Relaxed structures from a DFT study of one triplet O2 molecule in amorphous TiSi2O6

They can include metastable forms, forms that only their symmetry keeps from distorting, and reference structures, such as a clean host or a free molecule. Many lattices were held, and may come from another functional. Learned potentials proposed many of the starting structures, and made any amorphous part.

A cell of the film with one added O2 (74 O, 24 Si and 12 Ti atoms, net moment 2 μB), relaxed in r2SCAN+rVV10:
110
Lattice="11.3747 0.2908 -0.1007 0.285 11.7383 -0.0142 -0.1017 -0.0138 11.7786" pbc="T T T"
O 7.775 3.02 -0.041
O 10.335 3.668 0.122
O 2.375 9.414 0.157
Si 0.789 9.796 0.246
O 11.294 8.725 0.288
O 4.541 11.082 0.528
O 9.523 1.179 0.736
O 2.359 5.09 0.662
O 10.739 6.208 0.672
O 8.698 7.927 0.653
Si 3.898 9.607 0.704
Si 9.157 2.776 0.761
Ti 6.259 11.608 0.85
Si 10.29 7.709 1.018
O 4.185 3.477 1.612
O 6.462 7.522 1.614
O 0.538 10.661 1.58
O 5.879 1.503 1.652
Si 2.895 4.379 1.995
Ti 10.43 0.409 2.117
O 4.027 9.239 2.249
O 8.928 3.136 2.32
O 7.051 10.825 2.295
Si 5.305 2.741 2.512
Ti 7.99 7.32 2.456
O 1.732 3.426 2.592
O 10.041 7.858 2.632
O 11.338 1.78 2.748
O 8.275 5.612 2.847
O 6.439 3.798 2.931
O 3.336 5.49 3.093
Si 7.998 4.07 3.245
O 9.602 11.415 3.345
Si 1.121 2.318 3.584
Si 4.259 9.773 3.755
Ti 7.853 11.545 3.786
O 4.622 2.221 3.891
O 4.629 11.355 3.875
O 2.224 1.217 4.033
O 7.999 8.091 4.189
O 5.452 8.865 4.351
Si 3.755 1.01 4.502
O 7.267 1.436 4.54
O 2.851 9.589 4.487
Ti 10.191 8.046 4.605
O 0.483 8.436 4.576
O 8.358 3.761 4.798
O 0.46 3.016 4.886
Ti 3.494 5.671 4.891
Si 6.895 8.913 5.088
O 7.422 10.445 5.135
O 10.445 6.412 5.267
Si 1.903 8.586 5.32
O 5.18 5.63 5.546
O 2.629 7.147 5.456
O 2.648 4.232 5.551
Si 7.721 2.529 5.665
O 3.811 1.013 6.118
O 9.687 8.919 6.133
Si 1.31 3.543 6.162
O 6.499 3.123 6.54
O 6.71 8.324 6.573
O 8.775 1.799 6.684
O 1.719 9.276 6.766
Si 10.707 6 6.854
O 0.468 4.581 7.038
Ti 5.741 4.718 7.028
O 1.694 2.297 7.101
O 4.301 9.813 7.218
Si 2.861 1.235 7.424
O 9.351 5.553 7.573
O 11.244 7.375 7.566
Si 10.135 8.578 7.67
Si 2.76 10.007 7.754
O 2.453 11.584 7.843
O 4.222 4.31 7.944
Ti 5.714 8.958 7.948
O 6.776 5.634 8.13
Si 8.772 1.518 8.277
O 10.78 9.871 8.371
O 8.881 8.023 8.537
O 3.717 1.801 8.672
O 10.092 0.699 8.761
O 4.734 7.666 8.821
O 7.457 0.685 8.859
Ti 8.304 6.31 8.924
O 6.527 10.192 8.966
O 8.464 2.873 9.123
Si 4.067 3.299 9.195
O 2.63 9.321 9.221
Si 10.452 10.983 9.485
O 5.513 3.191 9.922
Ti 3.487 7.958 10.033
Si 7.443 11.056 10.018
Ti 7.047 2.325 10.196
O 2.936 3.843 10.203
O 9.025 10.667 10.18
O 9.226 5.574 10.329
O 2.515 6.473 10.265
O 7.011 7.272 10.277
O 0.487 4.778 10.511
O 1.084 1.583 10.611
O 0.234 10.607 10.716
Si 2.048 5.029 10.84
O 6.574 0.602 10.99
Si 10.467 5.114 11.234
O 6.941 10.072 11.428
O 4.607 8.528 11.508
O 1.538 1.402 11.735
Ti 6.773 8.223 11.664

A cell of the film with one added O2 (74 O, 24 Si and 12 Ti atoms, net moment 2 μB), relaxed in r2SCAN+rVV10:
110
Lattice="11.3747 0.2908 -0.1007 0.285 11.7383 -0.0142 -0.1017 -0.0138 11.7786" pbc="T T T"
O 7.697 3.124 0.034
O 10.303 3.749 0.116
O 2.324 9.486 0.197
O 11.259 8.758 0.256
Si 0.739 9.841 0.253
O 9.505 1.28 0.631
O 2.626 4.971 0.629
O 4.532 11.083 0.55
O 10.748 6.258 0.722
O 8.676 7.958 0.659
Si 3.855 9.613 0.704
Si 9.125 2.868 0.756
Ti 6.282 11.474 0.865
Si 10.27 7.759 1.027
O 4.345 3.173 1.599
O 6.442 7.474 1.6
O 0.402 10.683 1.582
Si 3.106 4.191 1.945
Ti 10.331 0.502 2.048
O 6.21 1.257 2.087
O 3.98 9.21 2.242
O 6.949 10.514 2.193
O 8.959 3.171 2.337
O 1.846 3.345 2.505
Ti 7.968 7.345 2.463
O 10.014 7.919 2.635
O 11.34 1.812 2.671
Si 5.448 2.602 2.65
O 8.277 5.64 2.871
O 6.481 3.773 3.014
O 3.591 5.266 3.057
O 9.325 11.613 3.148
Si 8.042 4.098 3.289
Si 1.16 2.291 3.508
Ti 7.584 11.728 3.583
Si 4.243 9.759 3.735
O 4.666 11.338 3.832
O 2.237 1.163 3.952
O 4.64 2.194 3.999
O 7.987 8.127 4.186
O 5.416 8.837 4.342
Si 3.737 0.956 4.5
O 2.836 9.65 4.493
Ti 10.161 8.084 4.604
O 0.451 8.485 4.555
O 7.265 1.486 4.654
O 0.52 3.026 4.801
O 8.423 3.799 4.836
Ti 3.545 5.632 4.834
O 7.338 10.554 4.937
Si 6.882 9.008 5.022
O 10.416 6.444 5.249
O 2.621 7.132 5.224
O 0.393 11.508 5.218
Si 1.898 8.577 5.255
O 2.662 4.252 5.569
O 5.174 5.685 5.605
Si 7.75 2.596 5.723
O 10.83 11.588 5.877
O 3.722 0.891 6.106
Si 1.309 3.543 6.119
O 9.67 8.948 6.139
O 6.754 8.495 6.543
O 6.524 3.207 6.58
O 8.804 1.922 6.771
Si 10.674 6.002 6.828
O 1.746 9.145 6.761
O 0.422 4.565 6.975
O 1.657 2.275 7.053
Ti 5.72 4.757 7.082
O 4.27 9.868 7.218
Si 2.775 1.164 7.398
O 9.315 5.562 7.551
O 11.208 7.369 7.563
Si 10.118 8.592 7.671
Si 2.72 9.961 7.751
O 2.328 11.527 7.827
Ti 5.724 9.064 7.909
O 4.202 4.261 7.954
O 6.757 5.651 8.199
Si 8.785 1.591 8.347
O 10.776 9.88 8.381
O 8.849 8.051 8.529
O 3.68 1.712 8.619
O 10.092 0.732 8.78
O 4.811 7.711 8.772
O 7.457 0.756 8.905
Ti 8.311 6.333 8.928
O 6.515 10.291 8.945
O 8.485 2.918 9.241
Si 4.03 3.201 9.159
O 2.625 9.258 9.217
Si 10.446 11.008 9.483
O 5.462 3.106 9.919
Ti 3.555 7.914 9.986
Si 7.443 11.114 10.019
O 2.863 3.702 10.143
O 2.664 6.378 10.236
O 9.016 10.69 10.173
Ti 7.036 2.357 10.267
O 9.311 5.679 10.314
O 7.006 7.242 10.323
O 0.554 4.834 10.605
O 0.229 10.658 10.712
Si 2.142 4.963 10.839
O 6.612 0.63 11.069
Si 10.505 5.19 11.262
O 6.913 10.078 11.375
O 4.568 8.543 11.501
Ti 6.759 8.216 11.679

A cell of the film with one added O2 (74 O, 24 Si and 12 Ti atoms, net moment 2 μB), relaxed in r2SCAN+rVV10:
110
Lattice="11.3747 0.2908 -0.1007 0.285 11.7383 -0.0142 -0.1017 -0.0138 11.7786" pbc="T T T"
O 1.537 1.631 -0.001
O 10.379 3.66 0.083
O 2.432 9.4 0.101
O 11.346 8.725 0.241
Si 0.849 9.79 0.191
O 4.607 11.048 0.489
O 2.42 5.061 0.598
O 10.807 6.202 0.614
O 8.756 7.91 0.598
Si 3.957 9.575 0.65
O 9.57 1.164 0.688
Si 9.203 2.761 0.715
Ti 6.322 11.584 0.8
Si 10.348 7.698 0.964
O 0.608 10.665 1.521
O 5.94 1.482 1.6
O 4.23 3.441 1.555
O 6.519 7.51 1.559
Si 2.951 4.359 1.938
Ti 10.487 0.399 2.064
O 4.079 9.197 2.194
O 7.119 10.804 2.243
O 8.97 3.116 2.274
Ti 8.047 7.306 2.402
Si 5.359 2.719 2.456
O 1.778 3.425 2.546
O 10.097 7.843 2.579
O 11.38 1.775 2.703
O 8.326 5.596 2.791
O 6.484 3.786 2.875
O 3.404 5.472 3.029
Si 8.042 4.057 3.194
O 9.666 11.395 3.293
Si 1.173 2.307 3.531
Si 4.314 9.747 3.694
Ti 7.916 11.528 3.734
O 4.68 2.196 3.836
O 4.681 11.331 3.797
O 2.279 1.2 3.959
O 8.057 8.074 4.136
O 5.509 8.847 4.297
Si 3.807 0.983 4.432
O 2.908 9.572 4.432
O 7.328 1.419 4.489
O 0.541 8.419 4.521
Ti 10.249 8.028 4.553
O 8.4 3.752 4.748
O 0.521 2.998 4.842
Ti 3.557 5.654 4.829
Si 6.953 8.897 5.034
O 7.479 10.429 5.081
O 10.506 6.396 5.217
Si 1.962 8.568 5.264
O 2.688 7.127 5.394
O 2.716 4.213 5.491
O 5.241 5.618 5.488
Si 7.771 2.515 5.614
O 3.859 0.973 6.047
Si 1.379 3.529 6.111
O 9.747 8.905 6.079
O 6.546 3.106 6.488
O 6.769 8.308 6.52
O 8.828 1.793 6.635
O 1.78 9.258 6.711
Si 10.777 5.987 6.804
O 1.764 2.281 7.049
O 0.543 4.573 6.986
Ti 5.799 4.707 6.973
O 4.362 9.791 7.168
Si 2.927 1.211 7.36
O 9.425 5.536 7.528
O 11.31 7.366 7.511
Si 10.198 8.566 7.615
Si 2.82 9.987 7.702
O 2.517 11.564 7.796
O 4.282 4.308 7.895
Ti 5.773 8.936 7.897
O 6.845 5.62 8.067
Si 8.827 1.508 8.227
O 10.839 9.863 8.316
O 8.946 8.008 8.484
O 3.807 1.783 8.588
O 10.148 0.692 8.709
O 7.512 0.672 8.806
O 4.791 7.64 8.763
Ti 8.368 6.295 8.87
O 6.586 10.174 8.911
O 8.516 2.861 9.077
Si 4.125 3.279 9.133
O 2.687 9.294 9.166
Si 10.509 10.974 9.43
O 5.565 3.181 9.876
Ti 3.543 7.926 9.973
Si 7.5 11.041 9.962
Ti 7.097 2.31 10.147
O 2.974 3.799 10.131
O 9.082 10.656 10.124
O 2.573 6.437 10.2
O 7.069 7.259 10.217
O 9.279 5.562 10.282
O 0.537 4.748 10.457
O 0.291 10.601 10.661
Si 2.1 4.994 10.777
O 6.626 0.584 10.937
O 2.098 0.972 10.974
Si 10.52 5.1 11.185
O 4.662 8.5 11.449
O 7.002 10.054 11.373
Ti 6.832 8.206 11.607
O 7.721 2.99 11.689

A cell of the film with one added O2 (74 O, 24 Si and 12 Ti atoms, net moment 2 μB), relaxed in r2SCAN+rVV10:
110
Lattice="11.3747 0.2908 -0.1007 0.285 11.7383 -0.0142 -0.1017 -0.0138 11.7786" pbc="T T T"
O 7.694 3.064 -0.067
Ti 6.882 8.222 -0.051
O 10.262 3.704 0.184
O 2.402 9.364 0.205
O 11.291 8.758 0.343
Si 0.829 9.796 0.271
O 9.448 1.185 0.634
O 4.548 11.061 0.569
Si 9.069 2.78 0.742
O 2.485 5.302 0.697
O 10.776 6.23 0.738
O 8.708 7.902 0.699
Si 3.919 9.582 0.758
Ti 6.252 11.635 0.888
Si 10.301 7.726 1.068
O 0.585 10.721 1.564
O 5.831 1.539 1.664
O 4.186 3.546 1.656
O 6.474 7.495 1.672
Ti 10.426 0.47 2.002
Si 2.92 4.489 2.011
O 8.811 3.028 2.32
O 4.026 9.219 2.303
O 7.05 10.884 2.337
O 11.293 1.911 2.521
O 1.681 3.557 2.469
Ti 8.008 7.263 2.495
Si 5.272 2.763 2.558
O 10.038 7.88 2.68
O 8.312 5.543 2.83
O 6.405 3.799 3.035
O 3.333 5.507 3.203
Si 7.984 4.025 3.279
O 9.668 11.498 3.292
Si 1.047 2.429 3.418
O 2.128 1.299 3.843
Si 4.24 9.76 3.808
Ti 7.93 11.576 3.785
O 4.57 2.212 3.916
O 4.49 11.363 3.904
O 7.987 7.992 4.239
O 5.494 8.936 4.384
Si 3.601 1.041 4.451
O 7.291 1.43 4.595
Ti 10.18 8.037 4.646
O 2.873 9.457 4.57
O 0.346 3.116 4.708
O 0.501 8.354 4.655
O 8.399 3.736 4.824
Ti 3.46 5.557 5.009
Si 6.939 8.912 5.105
O 7.585 10.396 5.074
O 10.357 6.391 5.282
Si 1.915 8.477 5.412
O 2.584 4.082 5.593
O 5.166 5.579 5.61
O 2.596 7.021 5.586
Si 7.76 2.52 5.717
O 3.49 1.067 6.056
Si 1.142 3.494 6.069
O 9.678 8.921 6.168
O 6.549 3.131 6.594
O 6.719 8.381 6.607
O 8.814 1.782 6.735
O 6.001 0.175 6.776
Si 10.634 5.984 6.864
O 1.747 9.178 6.853
O 1.288 2.154 6.952
O 0.381 4.554 6.988
Ti 5.755 4.706 7.101
O 4.303 9.872 7.3
Si 2.548 1.246 7.37
O 9.29 5.545 7.603
O 11.207 7.343 7.578
O 5.391 0.634 7.728
Si 10.124 8.569 7.701
Si 2.747 10 7.808
O 2.313 11.546 7.853
O 4.194 4.358 7.969
Ti 5.729 8.997 7.994
O 6.754 5.638 8.219
Si 8.856 1.511 8.333
O 10.795 9.853 8.397
O 3.303 1.946 8.608
O 8.868 8.03 8.575
O 10.176 0.692 8.806
O 4.757 7.702 8.86
O 7.591 0.643 8.967
Ti 8.296 6.323 8.987
O 6.611 10.152 9.05
O 8.489 2.867 9.153
Si 3.963 3.305 9.172
O 2.66 9.36 9.298
Si 10.511 10.968 9.521
O 5.437 2.96 9.769
Ti 3.504 7.979 10.076
Si 7.524 11.013 10.114
Ti 7.038 2.283 10.176
O 2.467 6.526 10.213
O 3.01 3.924 10.309
O 9.11 10.634 10.268
O 9.289 5.625 10.361
O 7.019 7.244 10.351
O 0.532 4.746 10.636
O 0.322 10.594 10.719
Si 2.085 5.105 10.895
O 6.601 0.576 11.032
Si 10.485 5.133 11.306
O 6.994 10.058 11.513
O 4.636 8.508 11.565

A cell of the film with one added O2 (74 O, 24 Si and 12 Ti atoms, net moment 2 μB), relaxed in r2SCAN+rVV10:
110
Lattice="11.8276 0.0643 -0.23 0.0642 11.7037 0.0183 -0.2289 0.0183 12.0015" pbc="T T T"
Ti 5.134 7.82 -0.063
Ti 2.183 4.886 0.012
Si 2.806 9.719 0.143
O 10.564 4.504 0.213
O 2.488 11.289 0.32
O 6.605 0.194 0.404
O 6.847 8.184 0.41
Ti 5.31 4 0.643
O 9.16 0.429 0.93
O 4.034 6.962 1.16
O 10.038 8.159 1.288
O 6.314 5.347 1.372
O 2.272 1.928 1.516
O 10.912 8.98 1.53
Si 7.703 0.045 1.605
O 2.553 9.018 1.615
Si 1.99 0.347 1.667
O 2.191 4.536 1.796
O 0.393 0.136 1.877
Ti 10.69 1.121 1.892
O 4.495 3.222 2.043
Ti 10.315 4.529 2.017
Ti 6.926 8.675 2.13
O 7.804 10.258 2.237
Si 2.892 3.175 2.346
Si 3.694 8.082 2.301
O 10.817 2.852 2.369
O 5.137 8.877 2.448
O 8.591 4.77 2.507
Si 7.209 5.589 2.721
O 7.357 1.098 2.786
O 7.536 7.173 2.928
O 2.941 11.485 2.909
O 11.346 5.651 3.006
O 10.065 0.503 3.491
O 3.301 7.567 3.776
O 2.662 2.993 3.921
O 5.245 0.123 3.986
O 6.384 5.115 4.032
Si 6.535 1.086 4.179
Si 3.777 11.383 4.285
O 0.634 1.41 4.537
O 10.721 8.129 4.514
O 6.181 2.597 4.568
Ti 11.043 6.331 4.653
O 0.355 10.404 4.784
Ti 11.187 0.326 4.879
O 3.657 9.909 4.917
Si 2.069 1.971 5.014
Si 6.25 4.054 5.241
Si 3.777 8.312 5.152
O 3.086 0.747 5.307
O 9.594 5.476 5.284
O 7.411 0.517 5.423
Si 11.289 9.376 5.363
O 5.327 7.971 5.515
O 10.145 10.414 5.928
O 4.87 4.21 6.088
O 0.506 6.085 6.151
O 7.489 4.264 6.285
O 1.85 2.75 6.377
O 2.881 7.776 6.378
O 6.322 10.153 6.492
Si 8.993 4.785 6.626
O 10.898 1.015 6.687
Si 6.152 8.592 6.763
O 0.315 8.723 6.837
Si 6.96 11.583 6.842
O 7.575 7.836 6.944
O 9.923 3.539 7.062
Ti 1.339 7.324 7.201
O 5.728 0.774 7.49
Ti 10.049 11.352 7.605
Si 4.571 4.345 7.68
O 9.056 5.899 7.821
O 8.244 11.412 7.807
Si 2.234 2.752 7.931
O 3.003 4.185 8.101
O 4.991 5.821 8.065
O 5.342 8.384 8.169
O 3.312 1.593 8.342
Ti 10.858 2.534 8.251
Si 8.241 7.205 8.302
O 5.384 3.181 8.485
Si 4.922 1.617 8.604
O 10.911 10.1 8.573
O 0.833 2.602 8.699
Si 5.496 6.999 9.005
O 1.294 7.263 9.029
O 10.212 0.946 9.146
O 9.05 8.355 9.071
O 7.063 6.753 9.323
O 10.425 3.514 9.726
Si 10.189 9.264 9.768
O 5.262 1.029 10.076
O 4.667 7.009 10.373
O 7.86 1.25 10.526
Si 0.918 7.731 10.539
O 11.181 8.199 10.462
Ti 9.488 0.593 10.846
O 9.645 10.45 10.766
O 1.698 9.086 10.971
Si 6.377 1.322 11.21
Si 11.018 3.417 11.229
O 0.791 3.654 11.423
O 3.68 4.47 11.581
O 1.291 6.525 11.551
O 4.131 9.451 11.747
O 10.647 1.876 11.754
O 6.138 2.793 11.839

A cell of the film with one added O2 (74 O, 24 Si and 12 Ti atoms, net moment 2 μB), relaxed in r2SCAN+rVV10:
110
Lattice="11.8276 0.0643 -0.23 0.0642 11.7037 0.0183 -0.2289 0.0183 12.0015" pbc="T T T"
Ti 5.129 7.813 -0.079
Ti 2.197 4.883 0.007
Si 2.812 9.72 0.137
O 10.571 4.479 0.223
O 2.498 11.292 0.314
O 6.623 0.191 0.401
O 6.839 8.172 0.404
Ti 5.316 3.987 0.65
O 9.177 0.42 0.936
O 4.043 6.967 1.159
O 6.309 5.337 1.382
O 2.255 1.927 1.518
O 2.56 9.022 1.61
Si 7.783 11.736 1.621
Si 1.998 0.341 1.666
O 2.204 4.536 1.792
O 0.406 0.107 1.885
Ti 10.705 1.096 1.905
O 4.494 3.198 2.04
Ti 10.313 4.498 2.025
Ti 6.924 8.665 2.124
O 7.817 10.24 2.221
Si 2.89 3.169 2.345
Si 3.701 8.088 2.299
O 10.826 2.828 2.384
O 8.586 4.741 2.511
O 5.142 8.884 2.457
Si 7.214 5.578 2.724
O 7.377 1.08 2.788
O 7.555 7.163 2.909
O 2.964 11.492 2.903
O 11.337 5.629 3.007
O 10.082 0.477 3.502
O 3.307 7.57 3.773
O 2.657 2.995 3.919
O 5.267 0.107 3.986
O 6.391 5.119 4.042
Si 6.551 1.079 4.178
Si 3.795 11.383 4.281
O 0.652 1.387 4.549
O 10.72 8.12 4.498
O 6.189 2.594 4.551
Ti 11.041 6.322 4.65
O 0.368 10.382 4.812
Ti 11.201 0.309 4.894
O 3.648 9.914 4.917
Si 2.083 1.967 5.017
Si 6.255 4.045 5.239
Si 3.772 8.317 5.151
O 3.119 0.756 5.302
O 9.587 5.479 5.29
O 7.424 0.524 5.43
Si 11.281 9.356 5.369
O 5.322 7.99 5.527
O 10.144 10.402 5.933
O 4.873 4.193 6.085
O 0.506 6.056 6.142
O 7.491 4.247 6.287
O 1.863 2.745 6.379
O 2.864 7.773 6.365
O 6.294 10.185 6.508
Si 8.988 4.787 6.632
O 10.881 1.014 6.687
Si 6.139 8.622 6.777
O 0.279 8.673 6.848
Si 6.961 11.605 6.851
O 7.567 7.875 6.963
O 9.929 3.55 7.075
Ti 1.334 7.296 7.198
O 5.749 0.828 7.493
Ti 10.045 11.342 7.61
Si 4.569 4.367 7.672
O 9.03 5.906 7.821
O 1.676 11.146 7.75
O 8.242 11.411 7.816
Si 2.241 2.769 7.934
O 4.973 5.857 8.021
O 2.602 10.404 8.047
O 2.998 4.209 8.09
Ti 10.863 2.528 8.25
O 5.324 8.412 8.179
Si 8.222 7.213 8.312
O 3.336 1.632 8.362
O 5.391 3.228 8.506
Si 4.945 1.659 8.617
O 10.896 10.078 8.574
O 0.838 2.609 8.696
Si 5.47 7.013 8.994
O 1.3 7.254 9.028
O 10.23 0.93 9.148
O 9.036 8.34 9.108
O 7.034 6.757 9.319
O 10.429 3.495 9.733
Si 10.188 9.25 9.783
O 5.288 1.052 10.079
O 4.635 7.003 10.357
O 7.886 1.254 10.533
Si 0.927 7.727 10.538
O 11.188 8.187 10.469
O 9.659 10.443 10.78
Ti 9.512 0.586 10.851
O 1.702 9.088 10.964
Si 6.405 1.328 11.216
Si 11.031 3.402 11.233
O 0.801 3.654 11.418
O 1.314 6.525 11.549
O 3.694 4.461 11.579
O 4.136 9.45 11.74
O 10.677 1.857 11.758
O 6.167 2.794 11.855

A cell of the film with one added O2 (74 O, 24 Si and 12 Ti atoms, net moment 2 μB), relaxed in r2SCAN+rVV10:
110
Lattice="11.8276 0.0643 -0.23 0.0642 11.7037 0.0183 -0.2289 0.0183 12.0015" pbc="T T T"
O 6.3 2.673 -0.118
Ti 2.202 4.897 0.011
Si 2.804 9.75 0.128
O 10.65 4.503 0.253
O 2.469 11.317 0.314
O 6.612 0.101 0.392
O 6.824 8.167 0.392
Ti 5.298 3.952 0.67
O 9.159 0.411 0.932
O 4.04 6.991 1.118
O 6.304 5.287 1.406
O 2.207 1.94 1.548
O 2.55 9.039 1.593
Si 7.771 11.7 1.619
Si 1.968 0.349 1.677
O 2.187 4.553 1.797
O 0.377 0.104 1.895
Ti 10.683 1.104 1.903
Ti 10.342 4.51 2.046
O 4.457 3.192 2.062
Ti 6.911 8.651 2.118
O 7.829 10.21 2.235
Si 3.69 8.098 2.271
O 10.828 2.831 2.393
Si 2.855 3.183 2.362
O 8.607 4.749 2.505
O 5.131 8.889 2.451
Si 7.222 5.561 2.73
O 7.339 1.055 2.769
O 7.545 7.152 2.897
O 2.943 11.492 2.902
O 11.348 5.636 3.051
O 10.052 0.499 3.503
O 3.276 7.568 3.735
O 2.63 3.021 3.939
O 5.238 0.11 4.002
O 6.419 5.115 4.064
Si 6.531 1.072 4.171
Si 3.764 11.382 4.286
O 6.187 2.592 4.54
O 10.728 8.147 4.524
O 0.62 1.427 4.56
Ti 11.023 6.346 4.68
O 0.358 10.426 4.791
Ti 11.176 0.339 4.892
O 3.626 9.905 4.911
Si 2.059 1.985 5.029
Si 3.762 8.303 5.111
Si 6.265 4.032 5.249
O 3.075 0.754 5.3
O 9.562 5.512 5.316
O 7.419 0.527 5.417
O 5.324 7.969 5.432
Si 11.301 9.393 5.371
O 10.158 10.427 5.945
O 4.887 4.183 6.102
O 0.479 6.088 6.18
O 7.5 4.216 6.303
O 2.888 7.738 6.342
O 1.861 2.76 6.396
O 6.335 10.145 6.432
O 10.885 1.042 6.696
Si 8.978 4.799 6.654
Si 6.137 8.587 6.689
O 0.34 8.739 6.837
Si 6.965 11.568 6.822
O 7.561 7.842 6.899
O 9.948 3.585 7.096
Ti 1.348 7.328 7.195
O 5.71 0.728 7.473
Ti 10.053 11.378 7.615
Si 4.611 4.311 7.699
O 8.241 11.402 7.799
Si 2.251 2.75 7.949
O 8.994 5.91 7.851
O 3.041 4.173 8.126
O 5.102 5.763 8.098
O 5.272 8.371 8.059
O 3.308 1.568 8.35
Ti 10.871 2.558 8.271
Si 8.232 7.268 8.277
O 5.397 3.121 8.487
Si 4.919 1.565 8.601
O 10.969 10.159 8.582
O 0.848 2.606 8.715
Si 5.479 7.041 8.966
O 1.315 7.272 9.021
O 9.11 8.407 8.977
O 10.193 0.978 9.154
O 7.05 6.943 9.338
Si 10.226 9.292 9.742
O 10.47 3.533 9.755
O 7.648 4.157 9.86
O 5.261 0.954 10.064
O 4.606 7.072 10.305
O 11.193 8.21 10.444
O 7.846 1.23 10.545
Si 0.932 7.74 10.529
O 9.654 10.459 10.749
Ti 9.486 0.597 10.854
O 7.856 4.743 10.914
O 1.709 9.098 10.956
Si 6.356 1.248 11.216
Si 11.068 3.408 11.254
O 0.842 3.633 11.427
O 1.3 6.529 11.535
O 3.701 4.479 11.593
O 4.134 9.5 11.739
O 10.659 1.872 11.768
Ti 4.887 7.871 11.884

A cell of the film with one added O2 (74 O, 24 Si and 12 Ti atoms, net moment 2 μB), relaxed in r2SCAN+rVV10:
110
Lattice="11.8276 0.0643 -0.23 0.0642 11.7037 0.0183 -0.2289 0.0183 12.0015" pbc="T T T"
Ti 2.222 4.891 -0.003
Si 2.775 9.751 0.134
O 10.754 4.451 0.299
O 2.443 11.318 0.312
O 6.623 0.17 0.379
O 6.795 8.193 0.372
Ti 5.316 3.968 0.665
O 9.172 0.416 0.938
O 4.034 7.007 1.118
O 6.293 5.304 1.429
O 2.173 1.935 1.55
O 2.535 9.044 1.603
Si 7.771 11.731 1.609
Si 1.96 0.342 1.684
O 2.208 4.545 1.782
O 0.38 0.069 1.93
Ti 10.687 1.074 1.935
O 4.46 3.15 2.021
Ti 10.366 4.49 2.073
Ti 6.894 8.674 2.099
O 7.803 10.237 2.213
Si 2.862 3.168 2.346
Si 3.685 8.11 2.276
O 10.785 2.799 2.441
O 8.626 4.791 2.489
O 5.119 8.913 2.451
Si 7.235 5.588 2.733
O 7.358 1.085 2.765
O 7.541 7.183 2.884
O 2.972 11.502 2.889
O 11.387 5.591 3.089
O 10.059 0.448 3.525
O 3.288 7.575 3.743
O 2.64 3.017 3.926
O 5.263 0.119 3.995
O 6.447 5.139 4.075
Si 6.546 1.095 4.163
Si 3.788 11.391 4.276
O 0.635 1.4 4.544
O 6.184 2.612 4.525
O 10.75 8.117 4.535
Ti 11.048 6.316 4.706
O 0.381 10.397 4.821
Ti 11.198 0.312 4.905
O 3.638 9.918 4.905
Si 2.067 1.978 5.014
Si 3.771 8.319 5.117
Si 6.267 4.046 5.247
O 3.099 0.762 5.291
O 9.581 5.485 5.336
O 7.439 0.559 5.41
O 5.335 8.001 5.447
Si 11.309 9.365 5.388
O 10.162 10.403 5.95
O 4.877 4.197 6.082
O 0.505 6.063 6.204
O 7.492 4.216 6.312
O 2.891 7.761 6.346
O 1.848 2.746 6.382
O 6.327 10.197 6.439
O 10.897 1.02 6.699
Si 8.973 4.787 6.671
Si 6.143 8.637 6.7
Si 6.976 11.616 6.82
O 7.565 7.887 6.915
O 0.331 8.71 6.865
O 9.925 3.566 7.13
Ti 1.366 7.315 7.211
O 5.747 0.817 7.464
Ti 10.055 11.356 7.616
Si 4.571 4.361 7.67
O 8.246 11.426 7.799
Si 2.244 2.755 7.932
O 8.976 5.91 7.858
O 4.971 5.853 8.02
O 3.004 4.194 8.093
O 5.277 8.44 8.073
O 3.334 1.606 8.341
Ti 10.871 2.539 8.288
Si 8.196 7.256 8.288
O 5.39 3.213 8.494
Si 4.945 1.642 8.594
O 10.921 10.103 8.583
O 0.848 2.594 8.706
Si 5.419 7.073 8.936
O 1.326 7.262 9.036
O 9.038 8.378 9.061
O 10.23 0.941 9.162
O 6.981 6.874 9.29
O 10.476 3.498 9.787
Si 10.193 9.261 9.768
O 5.303 1.033 10.053
O 4.561 7.102 10.286
O 11.173 8.173 10.445
O 7.899 1.262 10.541
Si 0.918 7.726 10.539
O 9.662 10.446 10.777
Ti 9.522 0.588 10.867
O 1.674 9.094 10.971
O 7.981 5.047 11.144
Si 6.405 1.316 11.2
Si 11.127 3.366 11.267
O 0.898 3.604 11.392
O 8.459 6.113 11.51
O 1.294 6.517 11.544
O 3.731 4.505 11.58
O 4.105 9.515 11.737
O 10.721 1.832 11.784
O 6.148 2.771 11.852
Ti 4.859 7.888 11.868
